First-principles data

AuCd-type MoPt, (001) surface, d_slab = 4.9 Å | LDA | density of states within about 0.2 eV of the Fermi level: 0.819 states/eV per atom
alpha-strontium disilicide, (001) surface, d_slab = 4.9 Å | GGA-PBEsol | work function: 3.39 eV